## TaW7 [P4/mmm, tetragonal]
vdW-DF-cx results
remark: doubtful: it includes the strain energy of another functional's geometry
energy of formation: -0.1 eV/atom

## YCrF6 [Fm-3m, cubic], constrained to the YTiF6 lattice
DFT-r2SCAN results
lowest optical phonon at the zone centre (negative if imaginary): 71.30 cm⁻¹

## YAlPAs [Cc, monoclinic]
TM results
energy of formation: -0.9 eV/atom

## TiWGe [I4mm, tetragonal]
DFT-r2SCAN results
volume: 15 Å³/atom